{"compound": "ordered Pd₂Si₀.₂₅Ge₀.₇₅", "space_group": "I4mm", "method": "r2SCAN", "density of electronic states g(E) within roughly 0.4 eV on either side of the Fermi level [states/eV per atom]": 0.194, "highest Γ-point phonon frequency of the simulation cell [cm^-1]": 386.1, "energy of mixing ΔE_mix (reference states: Pd₂Si and Pd₂Ge, both in space group P4/nmm) [meV per atom]": 1.952}
{"compound": "YHfIr₂", "space_group": "P4/mmm", "method": "HSEsol", "density of electronic states g(E) within roughly 0.4 eV on either side of the Fermi level [states/eV per atom]": 0.434}
{"compound": "CaLaCd₂Si₂", "space_group": "Imm2", "method": "r2SCAN", "density of electronic states g(E) within roughly 0.4 eV on either side of the Fermi level [states/eV per atom]": 0.479, "highest Γ-point phonon frequency of the simulation cell [cm^-1]": 312.1}
{"compound": "PtPd2Cd", "space_group": "Cmmm", "method": "optB88-vdW", "density of electronic states g(E) within roughly 0.4 eV on either side of the Fermi level [states/eV per atom]": 0.825}
{"compound": "CoPtSi₄", "space_group": "P4/mmm", "method": "HSE06", "remark": "doubtful", "density of electronic states g(E) within roughly 0.4 eV on either side of the Fermi level [states/eV per atom]": 0.214}
{"compound": "ScZn₂", "space_group": "Fd-3m", "method": "r2SCAN", "density of electronic states g(E) within roughly 0.4 eV on either side of the Fermi level [states/eV per atom]": 0.770, "direction-averaged Drude plasma frequency [eV]": 4.494, "direction-averaged ρλ [10⁻¹⁶ Ω m²]": 11.21, "structural energy difference relative to the P6/mmm form [meV per atom]": 20.62}
{"compound": "Hf2AlSi2", "space_group": "C2/m", "method": "HSE06", "density of electronic states g(E) within roughly 0.4 eV on either side of the Fermi level [states/eV per atom]": 0.343}
{"compound": "RbNbF3", "space_group": "Pm-3m", "method": "r2SCAN+D3(BJ)", "remark": "doubtful: a missing or small moment may come from starting with too little spin, or none", "density of electronic states g(E) within roughly 0.4 eV on either side of the Fermi level [states/eV per atom]": 0.952}
{"compound": "Pt₂Pd₂Mg", "space_group": "Immm", "method": "r2SCAN", "density of electronic states g(E) within roughly 0.4 eV on either side of the Fermi level [states/eV per atom]": 0.881}
{"compound": "Mn₂NiGe", "space_group": "P4/mmm", "method": "HSE06", "density of electronic states g(E) within roughly 0.4 eV on either side of the Fermi level [states/eV per atom]": 0.343, "spin polarisation in the vicinity of the Fermi level [%]": -21.02, "maximum atom-resolved spin moment [μ_B]": 4.220}
{"compound": "MoZr2N", "space_group": "C2/m", "method": "r2SCAN+D3(BJ)-ATM", "density of electronic states g(E) within roughly 0.4 eV on either side of the Fermi level [states/eV per atom]": 0.673}
{"compound": "Cu₃As₂O₈", "space_group": "P-1", "method": "PBEsol", "remark": "not the ground state", "density of electronic states g(E) within roughly 0.4 eV on either side of the Fermi level [states/eV per atom]": 0.263, "spin polarisation in the vicinity of the Fermi level [%]": 12.69, "maximum atom-resolved spin moment [μ_B]": 0.550}